Simulation summary

- HZO (space group No. 65), Be$_{\mathrm{Zr}}$ defect: HSE06 (remark: the host's gap may be too narrow) (3+/2+) triple donor level above the valence band 0.80 eV, (3+/2+) triple donor level below the conduction band 4.56 eV, (2+/2−) transition level above the valence band 1.25 eV, (2+/2−) transition level below the conduction band 4.11 eV